DFT results

Formula & Symmetry & Case & Theory & Remark & ²⁷Al Fermi contact coupling A$_{iso}$ [MHz] & ²⁷Al anisotropic hyperfine constant b (A∥ = a + 2b) [MHz] \\
\hline
wurtzite AlN & P6$_{3}$mc & Tc at the Al position (TcAl), charge -2, spin 2, about Cs symmetry, nucleus: Al with 4 N at 1.81 to 1.90 Å, 3.24 Å from the atom with the most spin & hybrid DFT (HSE06) & the isotropic part lacks core polarization & 4.66 & 0.53 \\